low-density a-InGaZnO4 (ρ = 4.75 g/cm³), Ga atom (bonded to 4 O at 1.77 to 2.00 Å), quenched, defect-free, sample ID 3; DFT-r2SCAN (remark: such values missed their lab check; a learned potential made the glass); quadrupole coupling C_Q of ⁷¹Ga: 28.1 MHz; field-gradient asymmetry η: 0.83